First-principles data

Ge(110), with one H on each top Ge atom, etch step (*Ge)(*GeH)GeF2 + HF(g) → (*Ge)GeF3 + *GeH2 (HF breaking the Ge-Ge chain bond; once the site has reacted with 1 HF), 1.36 nm² cell by r2SCAN+rVV10 (remark: its k-points omit Γ, so the gap may be too wide) → highest occupied orbital energy of the initial slab on the absolute vacuum scale -5.24 eV, LUMO level of the slab before the etch step (E_vac = 0) -3.19 eV
amorphous indium-zinc oxide (1:3 In:Zn), In atom (bonded to 5 O and 1 H; to 5 O without the defect; 2.10 Å from the defect) at interstitial H (charge -1; as H on metal; nearest metals Zn at 1.8 Å, Zn at 1.9 Å, In at 2.1 Å, Zn at 2.9 Å and Zn at 3.0 Å) by LAK on r2SCAN geometries (remark: such values missed their lab check, which had only other elements; a learned potential made the glass; usually not the lowest form at this charge) → indium-115 quadrupolar coupling C_Q 193 MHz
4H-carborundum (#186), point defect Cr_Si, 4H polytype, charge +1, spin 1/2, on the hexagonal site of Si, about C1 symmetry, nucleus: Si with 4 C at 1.87 to 1.91 Å, 3.1 Å from the atom with the most spin, the higher in isotropic coupling's size of 2 such by DD-PBE0 on HSE06 geometries (remark: the isotropic part lacks core polarization) → isotropic hyperfine constant a(²⁹Si) -16.5 MHz, ²⁹Si anisotropic hyperfine parameter b (with A∥ = a + 2b) -2.22 MHz
clean InP(001)-2×4 with mixed dimers, reaction CBr4(g) → CBr3* + Br* (dissociative adsorption; CBr3 goes to the In atom and Br to the P atom) at the two atoms of one dimer (bare In and bare P), 2.77 nm² cell by HSE06-D3(BJ)//r2SCAN+rVV10 (remark: not checked against measurements) → E_ads of the unreacted molecule (negative = bound) -0.83 eV, E_rxn (product vs. separated reactants) -1.54 eV, reaction energy ΔE, separated reactants → product, at the most favorable site found -2.99 eV
gas-phase dissociation SiF2(OtBu) → SiF2 + OtBu by B2GP-PLYP-D3(BJ)//ωB97X-D3(BJ) (remark: not checked against measurements) → bond dissociation energy D_0 3.04 eV
bilayer of WSSe (S-W-Se from the bottom) on MoSSe (Se-Mo-S from the bottom) in AbA BcB stacking, sites lettered from the bottom, anions in capitals, strained to a common lattice by LDA (remark: not checked against measurements) → theoretical band gap E_g 0.81 eV
interstitial H in amorphous In-Ga oxide (In:Ga = 2:1), mean over sites by HSE (remark: a learned potential made the glass; not checked against measurements; in r2SCAN it would probably ionise first at some sites) → minimum single-hop migration barrier of H among metal sites, q = -1 0.80 eV
the reaction H2O* + Br* → HBr* + OH* on W(110) by optB88-vdW//rev-vdW-DF2 (remark: not checked against measurements) → energy change of the surface reaction, each species adsorbed on its own 1.14 eV
Sr3Ti2O7 (Ruddlesden-Popper), (001) film at -1% biaxial strain, space group I4/mmm by GGA-PBEsol (remark: not checked against measurements) → strain energy relative to the unstrained cell 30.8 meV per formula unit, in-plane stress (σ_xx + σ_yy)/2 (tensile positive) -3.3 GPa
bilayer WS2 on monolayer MoS2 with the bottom-to-top stacking sequence AbA/BaB/AcA, sites lettered from the bottom, anions in capitals, strained to a common lattice by optB86b-vdW (remark: not checked against measurements) → interlayer spacing between layers 1 and 2 from the bottom (nearest atomic planes) 3.068 angstrom, interlayer spacing between layers 2 and 3 from the bottom (nearest atomic planes) 3.070 angstrom
F-transfer step from adsorbed SiH3F to the Mo(321) surface, SiH3F* → SiH3* + F* by RPBE//rev-vdW-DF2 (remark: not checked against measurements) → energy change of the surface reaction, each species adsorbed on its own -0.85 eV
tin at the coincidence-lattice interface of molybdenum (110) with the oxygen-terminated (0001) face of α-quartz SiO2, most stable site, one solute atom per 1.19 nm², matched at 17:6 surface cells, rotated by 4.7°, SiO2 strained by -0.9% and -4.3% by r²SCAN (remark: an idealized interface, with no sites tried inside the SiO2; the partner has distorted) → shortest Sn-Mo distance from the solute 2.75 angstrom, shortest Sn-O distance from the solute 3.10 angstrom, shortest Sn-Si distance from the solute 3.50 angstrom, Bader charge of solute Sn -0.02 e, Sn solute Voronoi volume 17.6 Å3
amorphous InGaZnO4 (cooled at 270 K/ps), Ga atom (bonded to 4 O; 3.28 Å from the defect) at interstitial H (charge -1; as a hydroxyl; nearest metals Ga at 2.5 Å, Zn at 2.6 Å, Ga at 2.6 Å, In at 2.8 Å and Ga at 3.0 Å) by LAK on r2SCAN geometries (remark: such values missed their lab check; a learned potential made the glass; metals trap two of the electrons, and in HSE06 such forms are almost never as stable as charge +1; includes a lasting rearrangement of the glass) → NQCC C_Q for Ga-71 15.9 MHz
amorphous In-Ga-Zn oxide (In:Ga:Zn = 3:2:1), In atom (neighbours O at 2.09, 2.09, 2.12, 2.20 and 2.47 Å; nearest metal Ga at 3.07 Å; 2.7 Å from the defect) at an O vacancy (charge +1; the missing O was bonded to 3 In and 1 Ga; nearest metals In at 1.6 Å, Ga at 2.0 Å, In at 2.5 Å, In at 2.7 Å and Zn at 3.3 Å) by HSE06 on r2SCAN geometries (remark: a learned potential made the glass; it may ionize in a larger cell; this form is never the stable one in HSE06) → atomic s spin population ρ_s in the PAW sphere 0.008 electrons, p-orbital spin population in the atom's PAW sphere 0.001 electrons, d-projected spin population within the atomic PAW sphere 0.000 electrons
an adatom of Cr on free-standing monolayer h-BN by HSE (remark: such sites, shapes and spins missed their lab check) → net spin polarization N_↑ − N_↓ in the -1 charge state 5 μ_B, separation between the Cr atom and its closest neighbour, B, for q = -1 4.16 angstrom, net Bader charge of Cr in the -1 charge state -0.71 e
HfZrO4 (hafnium zirconate) (#7), point defect C_O, polar orthorhombic phase, Hf and Zr in alternate (001) planes, charge +1, spin 1/2, on the O site with 2 Hf and 2 Zr at a mean 2.19 Å, about C1 symmetry, nucleus: Hf with 6 O at 2.02 to 2.36 Å and 1 C at 2.53 Å, 2.53 Å from the atom with the most spin by PBEsol on HSE06 geometries (remark: this charge is never the stable one; the isotropic part lacks core polarization) → A_iso(¹⁷⁷Hf) 25.4 MHz, axial hyperfine constant b of hafnium-177 with A∥ = a + 2b 6.63 MHz